Simulation summary

According to r2SCAN, MgIn12Ga7 (space group R-3) has an In-5s N(E_F) per eV per In atom of 0.099, an In-5p N(E_F) per eV per In atom of 0.30, a Ga-4s N(E_F) per eV per Ga atom of 0.075 and a Ga-4p N(E_F) per eV per Ga atom of 0.35.